First-principles data

1. monoclinic AlGaPAs (space group Cm, #8): LDA volume 21.3 Å³ per atom
2. monoclinic FeTlSe2(100) surface (space group C2/m, #12), t_film = 10.3 Å: r²SCAN (remark: not the ground state; doubtful) work function 4.01 eV
3. tetragonal Al2Zn2Ca (space group I4/mmm, #139): r²SCAN density of states within about 0.2 eV of the Fermi level 0.330 states/eV per atom
4. triclinic Sb6Se2Te7 (space group P1, #1), Bi(Sb) (site 6 of 6), on 1 of 12 sublattice sites: LDA (remark: doubtful: it includes the strain energy of another functional's geometry) substitution energy -0.24 eV
5. monoclinic chromium diphosphide(100) surface (space group C2/m, #12), t_film = 10.6 Å: HSE06 (remark: doubtful: it includes the strain energy of another functional's geometry) surface energy 1.74 J/m²
6. CaO4Cl2, Vac(O)^0 in a sheet, 28-atom simulation cell, with respect to the elemental phases: PBEsol formation energy 0.47 eV
7. D022 Pd3Ta (space group I4/mmm, #139), Re(Pd) (site 1 of 2), on 1 of 27 sublattice sites: HSE06 substitution energy 1.81 eV
8. SrCa2Al, (110) film, about 8 Å thick (on the ordered crystal's own axes), with La for the outermost Ca: r²SCAN work function 2.95 eV
9. hexagonal nickel selenide(0001) surface (space group P6_3/m, #176), t_film = 5.6 Å: r²SCAN+rVV10 density of states within about 0.2 eV of the Fermi level 1.073 states/eV per atom
10. zircon-type lutetium orthovanadate, P(O), on 1 of 24 sublattice sites: HSE06 substitution energy 7.04 eV
11. Pd13Ag3 (space group Amm2), neutral Pd vacancy (site 3 of 7), 32-atom cell: AM05 density of states within about 0.4 eV of the Fermi level 1.437 states/eV per atom
12. rhombohedral In3Te4 (space group R-3m, #166), Zn(In) (site 1 of 2), on 1 of 12 sublattice sites: r²SCAN+D3(BJ) substitution energy 0.42 eV
13. AlB2-type chromium diboride(11-20) surface, t_film = 7.4 Å: LDA work function 5.80 eV [experimental value: CrB2 (P6/mmm): work function 3.36 eV (thermionic constant term, thermionic emission)]
14. Rb3MnH5 (space group I4/mcm), neutral Mn vacancy, 36-atom cell: HLE17 (remark: not the ground state; doubtful: the run may have ended in a false, metastable or unconverged electronic or spin state) net spin moment of the cell 3 μB, largest spin moment on one atom 4.443 μB
15. hexagonal titanium ditelluride (space group P6_3mc, #186): r²SCAN density of states within about 0.2 eV of the Fermi level 0.433 states/eV per atom
16. OsIn3 (space group P42/mnm): r²SCAN onset of strong absorption (10 per μm) 1.171 eV, reflectance at 589 nm 44.78 %, refractive index at 589 nm 4.624, extinction coefficient at 589 nm 1.367, refractive index at 193 nm 1.020, extinction coefficient at 193 nm 2.577